Compound	Symmetry	System	Theory	Remark	Result
NiAs-type ScTe	-	ε_biaxial = +1%, strain plane (0001)	DFT-PBEsol	-	average DOS within approximately ±0.4 eV of the Fermi level 0.750 states/eV per atom
HgMgSe2	P3m1	Au substituting for Mg, 1 in 9	DFT-PBEsol	doubtful	total magnetization of the cell 0.496 μB; largest on-site spin moment 0.085 μB
TaTi₃Si₄	Pmmm	neutral tantalum vacancy, 32 atoms per supercell	DFT-PBE	-	average displacement of first-nearest-neighbor atoms away from the defect site -0.066 Å; max. displacement of host atoms 0.094 Å
YSc₂In₂N₅	Immm	(010) facet, 9.3 Å thick	DFT-PBE	-	E_vac − E_CBM 2.21 eV
ZrCrCN	P3m1	(112̄0) facet, 4.5 Å thick	DFT-PBEsol	-	mean nearest-neighbor separation 1.989 Å; extent of the slab's atomic coordinates along the surface normal 3.247 Å; shortest nearest-neighbor distance 1.905 Å
TaSiAs	P4/nmm	(100) facet, 7.0 Å thick	DFT-PBEsol	-	work function Φ 4.58 eV
Sb₂SSeTe	R3m	-	PET-MAD-S 1.6+D3(BJ) (machine-learned potential)	-	bulk modulus K 37 GPa
Pd₂LiBi	Fm3̄m	(110) facet, 6.8 Å thick	DFT-PBEsol	-	work function Φ 4.12 eV